Calculated properties

We ran TASK on oxygen vacancy (V_O) close to the interface between amorphous Al2O3 and amorphous In3GaZn2O8 (distance to interface 1 = 3.3 Å, in a-Al2O3, Al coordination number 4) (remark: one site in one model; one charge is only metastable; not converged with the cell's size; a lower structure may be missing; the same calculation in HSE06 missed its lab check) and found that its +2/0 trap level above the valence band edge of amorphous In3GaZn2O8 is 3.26 eV.
When oxygen vacancy (V_O) close to the interface between amorphous HfO2 and amorphous In3GaZn2O8 (5.5 Å deep in the a-In3GaZn2O8 layer measured from interface 2, bonded to 1 Ga, 1 In and 1 Zn) is calculated with r2SCAN meta-GGA (remark: one site in one model; one charge is only metastable; the glass itself may hold the carrier; the same calculation in HSE06 missed its lab check), the +1/0 trap level above the valence band edge of amorphous In3GaZn2O8 is 1.41 eV.